DFT results

CuPt-ordered Ga2PAs was studied in LDA, where its lowest optical phonon at the zone centre (negative if imaginary) equals 68.48 cm⁻¹.
Within bond-order (force field), ZnCdTe2 (P-4m2) (+3.6% (001) biaxial strain, out-of-plane dimension fixed) is found to have a lowest optical phonon at the zone centre (negative if imaginary) of 87.16 cm⁻¹.
Cu2InGaO4 (P-3m1) (-2.4% biaxial strain parallel to (0001)) was studied in MACE-MPA-0 (machine-learned potential), where its lowest optical phonon at the zone centre (negative if imaginary) equals 41.86 cm⁻¹.
L12 MnPt3 (Pm-3m) (pressurized to 6 GPa) was studied in r²SCAN, where its lowest optical phonon at the zone centre (negative if imaginary) equals 126.3 cm⁻¹.
Within PBEsol, CsRbF2 (P4/mmm) is found to have a lowest optical phonon at the zone centre (negative if imaginary) of 43.25 cm⁻¹.
A two-dimensional crystal of Hf3S5Te was studied in PET-OMat-S+D3(BJ) (machine-learned potential), where its lowest optical phonon at the zone centre (negative if imaginary) equals 46.21 cm⁻¹.
Within PBE, hexagonal-diamond Ge (P63/mmc) (+2% uniaxial strain along [11-20]) is found to have a lowest optical phonon at the zone centre (negative if imaginary) of 52.75 cm⁻¹.
YScN2 (P4/mmm) (+1% uniaxial strain along [110]) was studied in SevenNet-0 (machine-learned potential), where its lowest optical phonon at the zone centre (negative if imaginary) equals 147.2 cm⁻¹.
Within SevenNet-0 (machine-learned potential), Pb3ZrRu2O9 (Cmmm) is found to have a lowest optical phonon at the zone centre (negative if imaginary) of -143.3 cm⁻¹.
Ni8Ge5Si3 (Pm) was studied in SevenNet-0 (machine-learned potential), where its lowest optical phonon at the zone centre (negative if imaginary) equals 56.24 cm⁻¹.
Within SevenNet-0 (machine-learned potential), Cd2GeSiN4 (Pc) is found to have a lowest optical phonon at the zone centre (negative if imaginary) of 86.04 cm⁻¹.
Within PBE, ScAg2 (I4/mmm) (uniaxially strained by +1.5% along [110]) is found to have a lowest optical phonon at the zone centre (negative if imaginary) of 110.9 cm⁻¹.